crystal; space group; theory; result
La3Y2TaN6; C2/m; DFT-r2SCAN; "interband contribution to ε2 at 0.5 eV 20; interband contribution to ε2 at 0.75 eV 7.6; interband contribution to ε2 at 1 eV 4.4; interband contribution to ε2 at 1.25 eV 2.7; interband contribution to ε2 at 1.5 eV 2.0; interband contribution to ε2 at 2 eV 1.5"
YBi2; I4/mcm; r²SCAN+rVV10; "L* value 77; redness (a*) 0.00; colour coordinate b* 0.00; colour coordinate C* (CIELAB) 0.00"